Simulation summary

crystal, system, theory, remark, result
amorphous Al2O3 with 7.2 OH per nm², "reaction O-H* + Mo(NtBu)2(NMe2)2 → O-Mo(NtBu)2(NMe2)* + HNMe2 (Mo(NtBu)2(NMe2)2 = bis(tert-butylimido)bis(dimethylamido)molybdenum) at a full inhibitor layer of butylphosphonic acid (bound by BuPO3H2 + OH* → PC4H10O3* + H2O; 5.4 per nm²), 1.11 nm² cell, gas at 10 Pa", transition-state theory on HSE06-D3(BJ)//r2SCAN+rVV10, "not checked against measurements; crowded by its periodic images; from a constrained structure, not a true saddle; one patch of a glass that a learned potential made; the final products' energy is unknown; the reference layer relaxed to a lower form; the slab has a lower form; with estimated vibrations", "common logarithm of the net per-site reaction rate in s⁻¹ at 150 °C, competition from other reactions ignored -216.1; common logarithm of the net per-site reaction rate in s⁻¹ at 250 °C, competition from other reactions ignored -175.9; common logarithm of the net per-site reaction rate in s⁻¹ at 350 °C, competition from other reactions ignored -148.5"
pristine ruthenium (0001) substrate, "C atom (in C12H10Mo; bonded to H, 2 C and Mo; one of 7 alike) of reacted Mo(C6H6)2 (split into C12H10Mo (on Ru) and 2 × H (on Ru)), at a coverage of 0.99/nm²", RPBE ΔSCF on r2SCAN+rVV10 geometries, not checked against measurements; other products may be lower, "core-level C 1s binding-energy shift (relative to C bonded to H, 2 C and Mo in gaseous Mo(C6H6)2, after adding the adsorbate-free surface's work function) -0.34 eV"
InAs (F-43m) at a substitutional C doping level of 5.6×10²⁰ cm⁻³ (In-site dopant fraction x = 3.12%), "neutral dopants in a periodic supercell, lattice constants fixed at the undoped r2SCAN+rVV10 values, without SOC", r²SCAN, not checked against measurements; its carriers are neither clearly free nor bound, "VBM shift upon doping, with host-core alignment -0.029 eV; VBM spectral weight 94 %; projection of the VBM state onto C 0.3 %"
a free-standing (101) film of 5 cation layers cut from tetragonal (P42/nmc) HfO2, "indexed on a 3.6 × 3.6 × 5.2 Å cell, with 3 H2O taken up on each face per 45 Å² cell", r2SCAN+rVV10, not checked against measurements; it may have no barrier to the lower form; only metastable, cation Bader charge averaged over cation layer 1 on both sides (layer 1 = outermost) 2.67 e; cation Bader charge averaged over cation layer 2 on both sides (layer 1 = outermost) 2.67 e; cation Bader charge averaged over cation layer 3 on both sides (layer 1 = outermost) 2.67 e
the gas-phase reaction AlBr3(OH2) → AlBr3 + H2O, -, r2SCAN-D4//PBE0-D3(BJ), this method missed its lab check, BDE at 298 K 106.8 kJ mol⁻¹
Si4O5N2 on Si(001), "Si atom (bonded to 1 O at 1.61 Å, 1 N at 2.02 Å and 2 Si at 2.39 to 2.54 Å; 3.9 Å from the defect's centre; 0.5 Å into the amorphous Si4O5N2 from the interface) at a Si vacancy (charge 0; 1.8 Å into the Si from the interface) in a stack", PBEsol ΔSCF on HSE06 geometries, atoms' shifts narrowly missed their lab check; one small model of the interface; atoms move off their sites; the frozen core made Si's shifts 12% too large in test molecules, "Si 2p binding energy shift with respect to the same atom without the defect 0.48 eV; initial-state contribution to the Si 2p core-level shift relative to the same atom without the defect 0.70 eV; ΔEB^final(Si 2p), screening term only, vs. the same atom without the defect -0.22 eV"
unsupported 5-cation-layer Hf0.5Zr0.5O2 (111) slab cleaved from the monoclinic P21/c phase, "alternate-plane Hf/Zr ordering, ε_biaxial = -1.5%, bare surfaces", one-shot HSE06 on r2SCAN+rVV10 orbitals and geometries, not checked against measurements; the k-mesh can miss a band edge, bulk-based electron affinity of the surface with the higher vacuum level 2.59 eV; electron affinity measured from the bulk EC to the lower of the two surface vacuum levels 2.55 eV
P2 adsorbed on Al-terminated γ-TiAl(110), -, r2SCAN+rVV10//rev-vdW-DF2, the same calculation in rev-vdW-DF2 missed its lab check; the slab's lower magnetic state isn't used, formation energy with PH3(g) and H2(g) as reference states -3.17 eV
a-InGaO (In:Ga = 1:1), "Ga atom (bonded to 5 O at 1.83 to 2.08 Å), melt-quench model no. 3, without defects", r²SCAN, such values missed their lab check; a learned potential made the glass, ⁷¹Ga quadrupole coupling C_Q (eQV_zz/h) -23.6 MHz; quadrupole asymmetry parameter η 0.75
one Ga atom on free-standing pristine monolayer 1T-SnS2, -, RPBE on r2SCAN+rVV10 geometries, not checked against measurements, penetration barrier through the sheet from the most stable site 3.53 eV
"Pca2_1 ZrO2:(Gd,Ge) with 6.25% Gd and 3.12% Ge on the cation sublattice and 1.56% charge-compensating V_O on the O sublattice", "stress-free, one Zr29Gd2GeO63 SQS, homogeneous ferroelectric reversal, oxygen shifting across the cation planes via the Pbcm phase", HSE06 on r2SCAN+rVV10 geometries, not checked against measurements, activation barrier for ferroelectric switching 155.4 meV per formula unit
GeH(NH2)⁻ formation through loss of neutral NH2 in DEA to gaseous GeH(NH2)2, -, CCSD(T)//ωB97X-D3(BJ), not checked against measurements, thermodynamic threshold energy at 0 K 1.68 eV
hydrolysis of the Ge–Si bond in the SiGe cluster model Ge(GeH3)(SiH3)(OH)-SiH3 by H2O in aqueous solution, "in pure water, 3 extra waters treated explicitly, direct reaction without adduct formation, not the most favorable pathway found", r2SCAN-D4/SMD//B3LYP-D4, "this method missed its lab check; rough, as a constrained structure stands in for a saddle; ωB97M-V's barriers for Ge and SiGe are far above those from measured etch rates", Gibbs energy of activation at 25 °C taken as the largest increase from the reactants or any preceding minimum 164.9 kJ mol⁻¹
the reaction BHCl* → BCl* + H* on Mo(321), -, rev-vdW-DF2, -, "TS B···H distance (bond cleavage) 1.97 Å; ν_imag of the transition state (magnitude, slab frozen) 608 cm⁻¹; total net Bader charge of the adsorbed species in the TS geometry -1.05 e; ΔE_ZPE‡ for the forward reaction -0.08 eV"
an isolated pair of neutral Mg and Ni atoms, "lowest electronic state found, classical scattering by the repulsive part of the potential, by centre-of-mass energy", scalar-relativistic ωB97M-V, not checked against measurements, momentum-transfer cross section at 100 eV 2.77 Å²; momentum-transfer cross section at 300 eV 1.64 Å²; momentum-transfer cross section at 1000 eV 0.780 Å²; momentum-transfer cross section at 3000 eV 0.358 Å²
junction with 3.4 N atoms per nm² sandwiched between (001)-oriented C54 TiSi2 electrodes, "named from the bottom of the stack upward, close-packed rows mutually parallel, a and c taken as the shortest and longest axes", RPBE, the same calculation in r2SCAN missed its lab check; an idealized interface, separation energy per unit area at the weakest plane 2.38 J/m²
amorphous In-Ga-Zn-O (In:Ga:Zn = 1:1:2), "In atom (bonded to 4 O; to 5 O without the defect; 3.23 Å from the defect) at interstitial H (charge +1; as a hydroxyl; nearest metals Zn at 2.3 Å, Ga at 2.4 Å, Ga at 2.7 Å, Zn at 2.9 Å and Zn at 3.1 Å)", LAK on r2SCAN geometries, "such values missed their lab check, which had only other elements; a learned potential made the glass; includes a lasting rearrangement of the glass", ¹¹⁵In nuclear quadrupole coupling constant (C_Q) 193 MHz
the Σ21 (4-21)[11-2] symmetric tilt grain boundary in rock-salt MgO, -, r²SCAN, not checked against measurements, separation energy per unit area with respect to the crystal's relaxed free surfaces 2.61 J/m²; Griffith work of fracture of the perfect crystal on the boundary planes 4.99 J/m²
SiClF* → SiF* + Cl* on the Si-terminated tetragonal WSi2(112) surface, -, rev-vdW-DF2, -, "TS Si···Cl distance (bond cleavage) 2.30 Å; ν_imag of the transition state (magnitude, slab frozen) 60 cm⁻¹; total net Bader charge of the adsorbed species in the TS geometry -0.35 e; ΔE_ZPE‡ for the forward reaction -0.02 eV"
otherwise H-covered 4H-SiC(000-1) with bilayer steps, "reaction H(g) + CH3* → CH2* + H2(g) (abstraction by a radical) at a surface Si atom at a step's edge, a neighbouring Si bears H, 2.62 nm² cell", transition-state theory on ωB97M-V//r2SCAN+rVV10, r2SCAN+rVV10 missed its lab check on barriers; a barrierless path may exist, "common logarithm of the barrier-crossing frequency per free site, in s⁻¹, from the gas at 1 Torr and 1100 °C 4.1; common logarithm of the barrier-crossing frequency per free site, in s⁻¹, from the gas at 1 Torr and 1350 °C 4.3; common logarithm of the barrier-crossing frequency per free site, in s⁻¹, from the gas at 1 Torr and 1600 °C 4.5"
amorphous In2O3, "O atom (bonded to 3 In at 2.14 to 2.18 Å), defect-free, quenched sample 1", r2SCAN with semicore states, such values missed their lab check; a learned potential made the glass, C_Q(¹⁷O) 4.64 MHz
gas-phase DEA reaction CrO2Cl2 + e⁻ → CrOCl2⁻ + O, -, r2SCAN-D4//ωB97X-D3(BJ), not checked against measurements; the double hybrid and the other functionals disagree, thermodynamic threshold energy at 0 K 2.08 eV
gaseous ZrH, name: zirconium monohydride, PBE0-D3(BJ)//ωB97X-D3(BJ), not checked against measurements; a ground state's spin is unsure, first vertical ionization energy 6.67 eV; ionization energy (adiabatic) 6.66 eV; EA_v 0.60 eV; adiabatic electron affinity (AEA) 0.62 eV
CH2C(O)CHC(CH)O* + O* → CH2C(O)CHC(C)O* + OH* on Rh(211), -, r2SCAN+rVV10//rev-vdW-DF2, the same calculation in rev-vdW-DF2 missed its lab check; the slab's lower magnetic state isn't used, ΔE‡ from the separately adsorbed reactants 1.51 eV